DFT results

1. Ga₄Pt₂RhBa in R3̄m, (101̄0) slab, t_film = 6.1 Å: HSE06 hybrid DFT density of states within about 0.2 eV of the Fermi energy 0.379 states/eV per atom
2. PtTi₆Te₂ in P6̄2m, (101̄0) slab, t_film = 6.2 Å: r2SCAN+SOC density of states within about 0.2 eV of the Fermi energy 1.478 states/eV per atom
3. Ti2TaNi2Al5 in P4/mbm, (101) surface, 7.1 Å film: AM05 density of states within about 0.2 eV of the Fermi energy 0.831 states/eV per atom
4. NbTa₆, (100)-oriented slab, roughly 10 Å in thickness, corresponding to a {210} face of the cubic parent: r2SCAN+D3(BJ)-ATM density of states within about 0.2 eV of the Fermi energy 1.222 states/eV per atom